Calculated properties

wurtzite GaN with Y on 33.3% of the cation sites ((0001) film at +3% biaxial strain, one quasi-random Ga32Y16N48 cell, uniform polarization reversal through the layered hexagonal structure) was studied in PBEsol (remark: the same calculation in r2SCAN+rVV10 missed its lab check; real films switch at far lower fields), where its intrinsic switching field from the maximum slope of the energy path, forward equals 19.1 MV/cm and its intrinsic coercive field from max. dE/dP along the path, backward switching equals 19.2 MV/cm.
polar orthorhombic (Pca21) ZrO2 with Sr on 3.12% of the cation sites and compensating vacancies on 1.56% of the O sites ((111) film at +3% biaxial strain, one quasi-random Zr31SrO63 cell, uniform polarization reversal with the polar and spacer layers swapping roles) was studied in LDA (remark: the same calculation in r2SCAN+rVV10 missed its lab check; real films switch at far lower fields), where its intrinsic switching field from the maximum slope of the energy path, forward equals 6.6 MV/cm and its intrinsic coercive field from max. dE/dP along the path, backward switching equals 3.6 MV/cm.
Ga-substituted wurtzite Al0.75Sc0.25N (8.33% cation-site substitution) ((0001) film at -2% biaxial strain, one quasi-random Al32Sc12Ga4N48 cell, uniform polarization reversal through the layered hexagonal structure) was studied in r2SCAN+rVV10 (remark: this method missed its lab check; real films switch at far lower fields), where its intrinsic switching field from the maximum slope of the energy path, forward equals 36.7 MV/cm and its intrinsic coercive field from max. dE/dP along the path, backward switching equals 36.1 MV/cm.
Within r2SCAN+rVV10, Gd-substituted wurtzite GaN (8.33% cation-site substitution) ((0001) film at +3% biaxial strain, one quasi-random Ga44Gd4N48 cell, uniform polarization reversal through the layered hexagonal structure) (remark: this method missed its lab check; real films switch at far lower fields) is found to have an intrinsic switching field from the maximum slope of the energy path, forward of 31.3 MV/cm and an intrinsic coercive field from max. dE/dP along the path, backward switching of 31.3 MV/cm.
La-substituted wurtzite Al0.67Sc0.33N (16.7% cation-site substitution) (stress-free, one quasi-random Al24Sc16La8N48 cell, uniform polarization reversal through the layered hexagonal structure) was studied in r2SCAN+rVV10 (remark: this method missed its lab check; real films switch at far lower fields), where its intrinsic switching field from the maximum slope of the energy path, forward equals 25.2 MV/cm and its intrinsic coercive field from max. dE/dP along the path, backward switching equals 25.8 MV/cm.
Within r2SCAN, Mg-substituted wurtzite ZnO (33.3% cation-site substitution) ((0001) film at 0% biaxial strain, one quasi-random Zn32Mg16O48 cell, uniform polarization reversal through the layered hexagonal structure) (remark: the same calculation in r2SCAN+rVV10 missed its lab check; real films switch at far lower fields) is found to have an intrinsic switching field from the maximum slope of the energy path, forward of 23.8 MV/cm and an intrinsic coercive field from max. dE/dP along the path, backward switching of 23.9 MV/cm.
Within r2SCAN, polar orthorhombic (Pca21) HfO2 with Ba on 3.12% of the cation sites and compensating vacancies on 1.56% of the O sites (stress-free, one quasi-random Hf31BaO63 cell, uniform polarization reversal with oxygen crossing the cation planes, through Pbcm) (remark: the same calculation in r2SCAN+rVV10 missed its lab check; real films switch at far lower fields) is found to have an intrinsic switching field from the maximum slope of the energy path, forward of 20.2 MV/cm and an intrinsic coercive field from max. dE/dP along the path, backward switching of 18.7 MV/cm.
Within r2SCAN+rVV10, B-substituted wurtzite Al0.67Sc0.33N (16.7% cation-site substitution) ((0001) film at -3% biaxial strain, one quasi-random Al24Sc16B8N48 cell, uniform polarization reversal through the layered hexagonal structure) (remark: this method missed its lab check; real films switch at far lower fields) is found to have an intrinsic switching field from the maximum slope of the energy path, forward of 33.1 MV/cm and an intrinsic coercive field from max. dE/dP along the path, backward switching of 30.5 MV/cm.
o-HfO2 (Pca2₁, polar) ((011) film at -3% biaxial strain, uniform polarization reversal with the polar and spacer layers swapping roles) was studied in LDA (remark: the same calculation in r2SCAN+rVV10 missed its lab check; real films switch at far lower fields), where its intrinsic switching field from the maximum slope of the energy path, forward equals 16.2 MV/cm and its intrinsic coercive field from max. dE/dP along the path, backward switching equals 16.1 MV/cm.
GaN (wurtzite), Zn content 8.33% and Zr content 8.33% of cation sites (stress-free, one quasi-random Ga40Zn4Zr4N48 cell, uniform polarization reversal through the layered hexagonal structure) was studied in r2SCAN (remark: the same calculation in r2SCAN+rVV10 missed its lab check; real films switch at far lower fields), where its intrinsic switching field from the maximum slope of the energy path, forward equals 30.6 MV/cm and its intrinsic coercive field from max. dE/dP along the path, backward switching equals 29.7 MV/cm.
Within LDA, polar orthorhombic (Pca21) Hf0.5Zr0.5O2 with Ga on 6.25% of the cation sites and compensating vacancies on 1.56% of the O sites (stress-free, one quasi-random Hf15Zr15Ga2O63 cell, uniform polarization reversal with the polar and spacer layers swapping roles) (remark: the same calculation in r2SCAN+rVV10 missed its lab check; real films switch at far lower fields) is found to have an intrinsic switching field from the maximum slope of the energy path, forward of 7.6 MV/cm and an intrinsic coercive field from max. dE/dP along the path, backward switching of 6.8 MV/cm.
Within r2SCAN+rVV10, polar o-ZrO2 with 3.12% of the cations replaced by Ca and 1.56% of the O sites left vacant as compensation ((001) film at -3% biaxial strain, one quasi-random Zr31CaO63 cell, uniform polarization reversal with the polar and spacer layers swapping roles) (remark: this method missed its lab check; real films switch at far lower fields) is found to have an intrinsic switching field from the maximum slope of the energy path, forward of 10.6 MV/cm and an intrinsic coercive field from max. dE/dP along the path, backward switching of 7.4 MV/cm.